Computed values

Calculations on LaIrSi in #129 with PET-OMat-S (machine-learned potential) yield a modulus of rigidity (Hill average) of 55.13 GPa, a Young's modulus E in the Hill approximation of 133.6 GPa, an elastic stiffness constant C11 of 201.1 GPa, an elastic stiffness constant C12 of 65.98 GPa, an elastic stiffness constant C13 of 21.34 GPa and an elastic stiffness constant C33 of 115.5 GPa.
Calculations on NbRuBi in #216 with PET-OMat-S+D3(BJ) (machine-learned potential) yield a modulus of rigidity (Hill average) of 47.51 GPa, a Young's modulus E in the Hill approximation of 129.6 GPa, an elastic stiffness constant C11 of 237.5 GPa, an elastic stiffness constant C12 of 119.9 GPa, an elastic stiffness constant C44 of 41.19 GPa and a Hill-averaged Poisson ratio of 0.364.